DFT results

| Crystal | Case | Functional | Remark | ZPE correction to the activation barrier, relative to the adsorbed state [eV] | Zero-point energy correction to the transition-state energy relative to the separated reactants [eV] | Change in the pre-reaction adsorption energy on including ZPE [eV] |
|---|---|---|---|---|---|---|
| clean Si(001)-2×1 with rebonded SB steps | reaction AsH3(g) → AsH2* + H* (dissociative adsorption) at two neighbouring rebonded atoms at a step's foot (bare Si and bare Si), 4.73 nm² cell | r²SCAN+rVV10 | the steps were kept buckled, though a level form with spins is lower in some methods | -0.08 | -0.06 | 0.02 |